DFT results

tetragonal RbScO₂ in I4̄2d, tetragonal, (1 1 0) surface, film 8.4 angstroms in thickness by HSE06 hybrid DFT -> surface energy per unit area 0.99 J/m2